{"compound": "BaNaP", "space_group": "P63/mmc", "method": "r2SCAN meta-GGA", "relative energy of the half-Heusler form [meV per atom]": -12}
{"compound": "NaSrP", "space_group": "P-62m", "method": "r2SCAN meta-GGA", "relative energy of the half-Heusler form [meV per atom]": 17}